MACE-MPA-0 (machine-learned potential) run on MgGeNBi [P3m1] finished: elastic constant C44 = 7.56 GPa, Poisson's ratio ν_H in the Hill approximation = 0.350